Simulation summary

crystal & space group & system & theory & surface energy per unit area [J/m2] \\
\hline
Cu5 Ni2 & C2/m, no. 12 & (100) surface plane, 4.1 Å thick & GGA-PBEsol & 2.07 \\